DFT results

When Ra₂InO₃Br (P4/nmm, no. 129) is calculated with r2SCAN meta-GGA, the electron mass (in the ab plane) is 0.28 m_e and the electron mass (along c) is 0.47 m_e.

We ran HSE06 hybrid DFT on CsCo₂PuCl₈ (R32, no. 155) and found that its theoretical least direct gap is 3.36 eV.

When TiNbGe (P6̄2m, no. 189) is calculated with r2SCAN meta-GGA, the theoretical band gap is 0.00 eV.

We ran r2SCAN meta-GGA on BaNi₉P₅ (P6₃/mmc, no. 194) and found that its interband ε2 (3 eV) is 10 and its interband ε2 (5 eV) is 7.5.